Calculated properties

| Compound | Symmetry | Case | Theory | Remark | Result |
|---|---|---|---|---|---|
| Au3La4Ge | No. 25 | - | HSE06 hybrid DFT | - | calculated bandgap 0.0 eV |
| MgMoN2 | P63/mmc | -0.5% uniaxial strain along [11-20] | HSE06 hybrid DFT | - | calculated bandgap 1.3 eV |
| NiPd4RuSi3 | No. 38 | - | r2SCAN meta-GGA | - | density of states N(E) averaged over approximately EF ± 0.2 eV 0.452 states/eV per atom |
| CsLi2ICl2 | No. 121 | - | r2SCAN meta-GGA | - | volume 30 Å^3/atom |
| Zn4PbS3Se2 | No. 44 | - | PET-OMat-S (machine-learned potential) | - | formation energy -0.6 eV/atom |
| Sn6PdCa | No. 123 | - | AM05 | - | volume 28 Å^3/atom |
| C18H15NO2 | No. 4 | under 1.5 GPa | TASK | doubtful | reciprocal of the direction-averaged inverse hole effective mass 4.372 m₀ |
| FeCdC2O6 | No. 148 | magnetic ordering: ferromagnetic | r2SCAN+rVV10 | - | highest spin moment of any atom 3.583 μ_B |
| PbB2O4 | Cccm | - | DFT (PBEsol) | - | reciprocal of the direction-averaged inverse hole effective mass 1.605 m₀; median energy of optical transitions 7.898 eV |
| Cu2Au9Mn | No. 123 | under 10 GPa | PET-OMat-S (machine-learned potential) | - | volume 16 Å^3/atom |
| Te2O2SeS | No. 6 | (001)-plane biaxial strain: -2% | rev-vdW-DF2 | doubtful: it relaxed to a cell whose proportions differ from the given one's by over 8% | electron band mass 0.39 m₀ |
| Hg4PbCdSe2Te4 | No. 5 | - | GW (G0W0@PBEsol) | - | calculated bandgap 1.8 eV |
| Ge4SeS3 | Pm | Pm order with 50% unlike pairs | DFT-LDA | - | calculated bandgap 0.3 eV |
| Heusler GaCo2Fe | - | +1.6% equibiaxial strain in (001), other strain components zero | mBEEF | - | density of states N(E) averaged over approximately EF ± 0.2 eV 0.471 states/eV per atom; mean magnitude of the group velocity on the Fermi surface 4.115 10⁵ m/s; spin polarization P close to the Fermi level -15.23 %; highest spin moment of any atom 2.888 μ_B; strain energy 8.100 meV per atom; average in-plane normal stress (+ tensile, − compressive) 6.529 GPa |
| Ge2Cd2SeTe3 | No. 156 | - | DFT-LDA | doubtful: it includes the strain energy of another functional's geometry | formation energy 0.0 eV/atom |
| Sn2AuSr | No. 63 | -2% axial strain in the [100] direction | DFT (PBEsol) | - | volume 27 Å^3/atom |
| Sr2Mo2CP2 | C2/m | +2% biaxial strain in the (100) plane, other dimensions held | r2SCAN meta-GGA | - | mean nearest-neighbor separation 2.360 Å; shortest Sr–X distance (X in the first shell) 2.874 Å; largest Sr–ligand distance in the first coordination shell 2.874 Å |
| TaHf3Se8 | No. 166 | - | BEEF-vdW | doubtful: it includes the strain energy of another functional's geometry | formation energy -1.1 eV/atom |
| ScAlO3 | R-3 | - | GW (G0W0@PBE) | - | calculated lowest direct bandgap 7.100 eV |
| HgCd2SnS4 | No. 121 | - | r2SCAN meta-GGA | - | formation energy -0.5 eV/atom |
| ZnAg2SiO4 | No. 7 | (001)-plane biaxial strain: -1.6% | HSE06 hybrid DFT | - | calculated lowest direct bandgap 2.408 eV |
| BiIn5Cu2Ni2 | No. 156 | - | HSE12s+SOC | - | calculated bandgap 0.0 eV |
| CoNb2Sb | No. 11 | - | optPBE-vdW | - | density of states N(E) averaged over approximately EF ± 0.2 eV 0.881 states/eV per atom; spin polarization P close to the Fermi level 22.65 %; highest spin moment of any atom 0.480 μ_B |
| Fe4ReV | No. 216 | - | r2SCAN meta-GGA | - | formation energy 0.1 eV/atom |